Simulation summary

compound & symmetry & functional & density [g/cm³] & mean distance to the nearest neighbour [Å] & lattice constant a [Å] & lattice constant c [Å] & mean distance from the Al site to its 6 nearest neighbours [Å] \\
\hline
tetragonal AlPb2SbO6 & #123 & DFT (PBEsol) & 9.036 & 2.087 & 3.928 & 7.850 & 1.958 \\